First-principles data

compound & symmetry & case & experimental value & theory & remark & result \\
\hline
silicon carbide & Cm & (010)-oriented surface, 5.8 Å thick film & SiC (phase not stated): mean surface energy = 2.8 J/m² (ceramic) & GGA-PBEsol & - & surface energy 0.46 J/m^2 \\
Co3Ag & Pm-3m & - & - & r²SCAN+rVV10 & doubtful: it includes the strain energy of another functional's geometry & enthalpy of formation 0.31 eV per atom \\
Al₈As₇P & P3m1 & - & - & GFN1-xTB (tight binding) & - & modulus of rigidity (Hill average) 29.05 GPa; isotropic Young's modulus in the Voigt–Reuss–Hill (VRH) scheme 76.21 GPa; maximum phonon frequency at Γ (simulation cell) 400.8 cm^-1; formation energy referenced to the P63mc phases of AlAs and AlP -11.48 meV/atom; ν (Hill average) 0.312; Vickers hardness predicted by an empirical model 4.387 GPa \\
MgMnSeTe & Pm & substitutional Bi on the Mn site, substitution level 1/8 & - & GGA-PBEsol & doubtful: the moment doesn't fit the electron count, so bands are partly filled on this k-mesh & total spin magnetic moment of the cell 5.171 μB; largest local magnetic moment (spin contribution) 4.176 μB \\